Simulation summary

With DFT-PBEsol, we obtain for P incorporated on the N sublattice (PN) in Ti4SnSiN2 (space group P-6m2, No. 187) (1 out of 8) a substitutional energy of 2.87 eV.
Calculations on Mg incorporated on the Si sublattice (MgSi) in C40 CrSi2 (1 out of 18) with r2SCAN+rVV10 yield a net magnetic moment of the simulation cell (spin only) of 2 Bohr magnetons and a maximum spin magnetic moment on a single atom of 0.377 Bohr magnetons.
Calculations on a (110)-oriented AuO surface (space group I4_1/a, No. 88) (9.6 Å thick film) with WC yield an E_vac − E_CBM of 6.30 eV.
Calculations on Ba3ZnInGe2 (space group C2/c, No. 15) with DFT-HSE06 yield a calculated E_gap of 0.00 eV.